DFT results

At the HSE06 level, SnSiO₄ (space group I-4, no. 82) (at 10 GPa) shows a calculated band gap of 4.7 eV. According to r2SCAN+D3(BJ), IrBa (space group R-3m, no. 166) (at 8 GPa) has a calculated band gap of 0.0 eV. At the PBEsol+DMFT level, Ga₂Rh₃La (space group P6/mmm, no. 191) shows a calculated band gap of 0.0 eV. According to PBE0, CdHgBeSe₃ (space group Imm2, no. 44) has a calculated band gap of 1.9 eV.